Calculated properties

Within DFT-r2SCAN, Ga at the coincidence interface of Mo(110) with bcc Ta(110) (most stable site, one solute atom per 0.63 nm², matched at 9:8 surface cells, rotated by 19.5°, Ta strained by 1.1% and 1.1%) (remark: an idealized interface, with no sites tried inside the Ta; an atom of the conductor has entered the other material) is found to have a distance between the gallium solute and its closest molybdenum neighbor of 2.59 Å, a distance between the gallium solute and its closest tantalum neighbor of 2.66 Å, a net Bader charge of the Ga solute of -0.74 e and a volume of the Voronoi polyhedron around the Ga solute of 15.5 Å³.